{"compound": "SrCa2P2", "space_group": "P-3m1", "method": "r2SCAN+rVV10 and r2SCAN", "electron–LO-phonon coupling constant αe": 1.56, "polaron binding energy for electrons [meV]": 55, "effective mass of the electron polaron [m_0]": 1.0, "hole–LO-phonon Fröhlich coupling αh": 2.01, "E_bind of the hole polaron [meV]": 71, "hole polaron effective mass [m_0]": 1.8}